Calculated properties

| Formula | Theory | Remark | ΔE_diss(0 K) [eV] |
|---|---|---|---|
| gas-phase elimination of an atomic chlorine anion from MoO2ClI⁻ to leave MoO2I | ωB97M-V//ωB97X-D3(BJ) | not checked against measurements | 3.47 |
| the gas-phase dissociation TeCl(NMe2)⁻ → Te(NMe2) + Cl⁻ | ωB97M-V//ωB97X-D3(BJ) | not checked against measurements | 0.67 |